DFT results

| Crystal | Space group | System | Theory | Result | measured |
|---|---|---|---|---|---|
| Hg3Bi2P4 | P31m | - | r²SCAN+rVV10 | formation energy 0.14 eV atom⁻¹ | - |
| triclinic Pt<sub>2</sub>VO<sub>7</sub> | #2 | spin polarisation off | r²SCAN+rVV10 | mean atomic volume 10.4 Å^3/atom | - |
| monoclinic TiVO<sub>4</sub>(NO<sub>3</sub>) | #11 | - | r²SCAN+rVV10 | calculated bandgap 2.80 eV | - |
| orthorhombic CoIBr | #24 | - | r²SCAN+U | total magnetic moment per atom 0.00 μB per atom | - |
| orthorhombic Ti<sub>3</sub>Fe<sub>2</sub>Rh<sub>3</sub>Sn<sub>3</sub> | #44 | - | r2SCAN | calculated bandgap 0.00 eV | - |
| orthorhombic KTcO(AsO<sub>4</sub>) | #33 | - | HSE06 | calculated smallest direct band-gap energy E<sub>g</sub>,dir 2.59 eV | - |
| trigonal Li<sub>5</sub>CuO<sub>3</sub> | #156 | - | r2SCAN | ρ<sub>calc</sub> 3.18 g/cc; energy relative to competing phases 137 meV/atom; E<sub>coh</sub> per atom 3.87 eV atom⁻¹ | - |
| PtIn2Te5 | C2/m | - | r²SCAN+rVV10 | calculated bandgap 0.00 eV | - |
| rhombohedral Co<sub>3</sub>Ni<sub>4</sub>Ge | #166 | - | r2SCAN | total magnetic moment per atom 0.89 μB per atom | - |
| Cu2FeGaS4 | P21 | - | r2SCAN | total magnetic moment per atom 0.00 μB per atom | - |
| hexagonal LaMnNi<sub>2</sub> | #194 | - | r2SCAN | mean atomic volume 18.5 Å^3/atom | - |
| orthorhombic AuCrTiMoO<sub>6</sub> | #31 | - | r²SCAN+U | formation energy -2.14 eV atom⁻¹ | - |
| Ag2PdAl | F-43m | - | r2SCAN | formation energy -0.26 eV atom⁻¹ | - |
| Li19Sc4RhGa8 | F-43m | - | r2SCAN | modulus of elasticity in shear 18 GPa; modulus of elasticity 47 GPa | - |
| orthorhombic Cs<sub>2</sub>Cd<sub>3</sub>Te<sub>4</sub> | #72 | - | r²SCAN+rVV10 | ρ<sub>calc</sub> 5.42 g/cc; energy relative to competing phases -35 meV/atom; E<sub>coh</sub> per atom 2.60 eV atom⁻¹ | Cs2Cd3Te4 (phase not stated): density 5.54 g/cm³ |
| orthorhombic lanthanum cuprate | - | - | r2SCAN | ρ<sub>calc</sub> 7.07 g/cc; energy relative to competing phases 25 meV/atom; E<sub>coh</sub> per atom 6.15 eV atom⁻¹ | density 7.03 g/cm³ (single crystal, annealed in N2) |
| tetragonal AgBS<sub>2</sub> | #122 | - | r²SCANh | mean atomic volume 16.1 Å^3/atom | - |
| trigonal GaSi<sub>2</sub> | #164 | - | r2SCAN | mean atomic volume 18.0 Å^3/atom | - |
| monoclinic CrNbRuSe<sub>6</sub> | #12 | - | r²SCAN+rVV10 | maximum atomic magnetic moment μ<sub>max</sub> 2.25 μB; magnetization 0.00 T; absolute value of the spin polarization at E<sub>F</sub> 0.00 %; energy change from FM to the most stable non-FM ordering -34 meV per magnetic atom | - |
| Ba2TiSiP4 | Cmc21 | - | r2SCAN | ρ<sub>calc</sub> 3.66 g/cc; energy relative to competing phases 98 meV/atom; E<sub>coh</sub> per atom 4.37 eV atom⁻¹ | - |
| monoclinic Cu<sub>3</sub>Cr<sub>2</sub>F<sub>17</sub> | #12 | - | r²SCAN+U+rVV10 | mean atomic volume 11.5 Å^3/atom | - |
| tetragonal Li<sub>6</sub>TiSi | #123 | - | r2SCAN | formation energy 0.01 eV atom⁻¹ | - |
| tetragonal Sr<sub>4</sub>O<sub>3</sub> | #129 | - | r2SCAN | formation energy -2.52 eV atom⁻¹ | - |
| trigonal NiSn<sub>2</sub>Te<sub>3</sub> | #164 | - | r²SCAN+rVV10 | mean atomic volume 26.8 Å^3/atom | - |
| monoclinic LiMgGe<sub>3</sub>N<sub>5</sub> | #14 | spin polarisation off | r2SCAN | calculated smallest direct band-gap energy E<sub>g</sub>,dir 2.97 eV | - |
| monoclinic Ga<sub>2</sub>TaSe<sub>5</sub> | #7 | - | r²SCAN+rVV10 | formation energy -0.75 eV atom⁻¹ | - |
| LiMg2CoFeS5 | P1 | - | derived from the RPA on formation and cohesion (on r²SCAN's orbitals) | gravimetric heat of formation (RPA, exothermic positive) 3.195 kJ/g | - |
| monoclinic BiNi<sub>3</sub>O<sub>6</sub> | #5 | - | r²SCAN+U+rVV10 | calculated bandgap 0.57 eV | - |
| orthorhombic Na<sub>3</sub>AlAs<sub>2</sub> | #72 | - | SCAN | formation energy -0.64 eV atom⁻¹ | - |
| L12 MnNi3 | Pm-3m | - | r2SCAN | formation energy -0.20 eV atom⁻¹ | - |
| WMnCo2 | P21/m | - | r2SCAN | total magnetic moment per atom 0.00 μB per atom | - |
| monoclinic YPtTiTe<sub>5</sub> | #11 | - | r²SCAN+rVV10 | calculated bandgap 0.00 eV | - |